Simulation summary

* AgSe$_2$O$_5$ (space group C2/c, No. 15): r2SCAN+rVV10 elastic constant C$_{44}$ 13.7 GPa, elastic constant C$_{55}$ 15.1 GPa, elastic constant C$_{66}$ 17.8 GPa, elastic constant C$_{15}$ 4.4 GPa, elastic constant C$_{25}$ -7.9 GPa, elastic constant C$_{35}$ 0.4 GPa
* C3H2Cl3N3 (space group P21/c): HSE06 calculated minimum direct energy gap 4.67 eV, calculated energy gap including spin-orbit interaction 4.65 eV
* MnNi6Sb (space group P-6m2): r2SCAN calculated VBM–CBM gap 0.0 eV
* Zr6CO2N3 (space group C2/m): r2SCAN spectral width of the indefinite-permittivity range 0.00 eV, average interband contribution to Im(ε) in the 800–2500 nm range 52
* PbTe (space group P63/mmc): r2SCAN+rVV10 Te 5p-band center vs. VBM (occupied states) -2.09 eV
* Ti$_4$Ru$_3$Cu (space group Pmmm, No. 47): r2SCAN worst-axis resistivity scaling figure of merit ρ$_0$ × λ 19.5 ×10⁻¹⁶ Ω m²
* α-uranyl hydroxide: r2SCAN+rVV10 m$_h$* along c 1.4 m₀, m$_h$* along a 2.5 m₀, effective hole mass parallel to b 4.1 m₀
* Zr$_2$Pd$_3$Au$_3$ (space group R32, No. 155): r2SCAN average interband contribution to Im(ε) in the 800–2500 nm range 6.0
* ZrNiC (space group P-62m, No. 189): r2SCAN Bader volume averaged over Zr sites 11.6 Å3, Bader volume averaged over Ni sites 11.2 Å3, Bader volume averaged over C sites 11.5 Å3
* K$_2$Mn$_3$Cl$_8$ (space group R-3m, No. 166): r2SCAN+U+rVV10 μ_Mn 4.50 μB
* Rh5InGa4 (space group P4/mmm): r2SCAN average interband contribution to Im(ε) in the 800–2500 nm range 24
* Pd$_6$S (space group P-31c, No. 163): r2SCAN reflectivity (450 nm) 50 %, reflectivity (550 nm) 54 %, reflectivity (633 nm) 59 %, reflectivity (650 nm) 59 %
* Ba$_3$Ga$_2$N$_4$ (space group Pnna, No. 52): r2SCAN Bader volume averaged over Ba sites 24.7 Å3, Bader volume averaged over Ga sites 10.6 Å3, Bader volume averaged over N sites 17.2 Å3
* Ra$_2$BiIrO$_6$ (space group Fm-3m, No. 225): r2SCAN ΔE$_f$ -1.8 eV/atom
* LaMgAg2 (space group Amm2): r2SCAN free-carrier plasma energy without interband screening 4.17 eV, lowest bare plasma energy over all polarisations 2.85 eV, lowest plasmon excitation energy 10.08 eV, plasmonic quality factor −ε$_1$/ε$_2$ at 633 nm 0.70, fraction of incident sunlight absorbed by an opaque specimen 35 %, visible light transmittance of a 10 nm film 35 %
* Mg$_3$Si$_6$As$_8$ (space group P4$_3$32, No. 212): r2SCAN + SOC E$_g$ (r2SCAN+SOC) 1.96 eV